Simulation summary

Within TASK, the O interstitial near the amorphous HfO2/monolayer WSe2 interface (6.8 Å deep in the a-HfO2 layer measured from interface 2, with bonds to 2 Hf and 1 O when charged 0, and to 3 Hf when charged -2) (remark: one site in one model; shallow levels aren't counted; its depth differs with its charge) is found to have a charge state stable throughout the bandgap of single-layer WSe2 of -2 e.